DFT-r2SCAN gives vacancy-mediated W diffusion in HfB$_{2}$ in No. 191 (occupying the Hf lattice site, associated with a missing Hf atom) a net Bader charge of the W atom in the transition state of 0.88 e, a magnetic moment of W at the transition state of 0.62 μ_B, a relaxation volume at the saddle point of 1.7 Å³, a minimum W-B distance at the transition state of 2.14 Å and a minimum W-Hf distance at the transition state of 2.73 Å.

r2SCAN on r2SCAN+rVV10 geometries predicts that a surface W atom (bonded to 10 W, and to N of the adsorbate; 0.1 Å above the adsorbate-free surface's top heavy atom; one of 4 alike) beside the adsorbed product of the step Ti(NMe2)3* → Ti(NMe2)2* + NMe2* (earlier: Ti(NMe2)4 dissociates at its bond to NMe2) on uncovered (110) face of tungsten (adsorbed at an areal density of 0.88/nm²) (remark: the product may have lower forms) has a ground-state QTAIM charge of W of 0.26 e, a W Bader charge (core-hole state, incl. hole charge) of -0.31 e and a range of initial-state W 4f7/2 core-level shifts among like atoms (max − min) of 0.11 eV.